Task: estimate the r²SCAN result for half-Heusler BiNiY(1 1 0) (film thickness 9.0 Å).
Answer: surface energy per unit area 1.21 J/m2

Task: estimate the PET-OMat-S (machine-learned potential) result for the (11-20) surface of Cd5STe4 (R3m) (6.9 Å film).
Answer: surface energy per unit area 0.20 J/m2

Task: estimate the PET-OMat-S (machine-learned potential) result for the (010) surface of ScGaAlN3 (Imm2) (6.6 Å film).
Answer: surface energy per unit area 0.92 J/m2

Task: estimate the GGA-PBEsol result for beta-cobalt metal(0 0 1) (film thickness 13.9 Å).
Answer: surface energy per unit area 2.96 J/m2
Experiment gives Co (Fm-3m) a mean surface energy of 1.95 J/m² (solid at melting point).

Task: estimate the optB88-vdW result for CdAg₂(0 0 1) (Immm, no. 71) (film thickness 4.5 Å) (remark: doubtful: it includes the strain energy of another functional's geometry).
Answer: surface energy per unit area 1.04 J/m2

Q: What does GGA-PBEsol give for Ga₃P₂As(0 1 0) (Imm2, no. 44) (film thickness 5.8 Å)?
A: The surface energy per unit area is 0.91 J/m2.

Q: What does DFT-LDA give for the (110) surface of Zr2CN (P4/mmm) (6.9 Å film) (remark: doubtful: it includes the strain energy of another functional's geometry)?
A: The surface energy per unit area is 1.90 J/m2.

Task: estimate the EAM (force field) result for WTa(1 0 0) (Cmmm, no. 65) (film thickness 9.7 Å).
Answer: surface energy per unit area 2.65 J/m2

Task: estimate the PET-MAD-S 1.6 (machine-learned potential) result for δ′-niobium(III) nitride(101̄0) (P6₃/mmc, no. 194) (film thickness 10.3 Å).
Answer: surface energy per unit area 2.35 J/m2

Task: estimate the DFT-LDA result for the (110) surface of Ni3Sn4 (C2/m) (7.8 Å film) (remark: doubtful: it includes the strain energy of another functional's geometry).
Answer: surface energy per unit area 1.36 J/m2

Task: estimate the GGA-PBEsol result for a (1 0 0) slab of zirconium silicon telluride (ZrSiTe) (P4/nmm, no. 129) (film thickness 5.5 Å).
Answer: surface energy per unit area 1.64 J/m2

Q: What does PBE+rVV10L give for ZnNiCaP₂(1 0 0) (I4̄m2, no. 119) (film thickness 3.9 Å) (remark: doubtful: it includes the strain energy of another functional's geometry)?
A: The surface energy per unit area is 0.90 J/m2.